First-principles data

Ba at the Hf position paired with Ta at the Hf position ($\mathrm{Ba_{Hf}}$–$\mathrm{Ta_{Hf}}$) in monoclinic hafnium dioxide (charge -2, spin 1/2, about C1 symmetry, nucleus: Hf with 7 O at 2.04 to 2.23 Å, 3.38 Å from the atom with the most spin) was studied in PBEsol on HSE06 geometries (remark: hardly checked against measurements for such a metal; the isotropic part lacks core polarization), where its isotropic ¹⁷⁷Hf hyperfine coupling a equals 24.1 MHz and its axial ¹⁷⁷Hf hyperfine coupling b (A∥ = a + 2b) equals -0.43 MHz.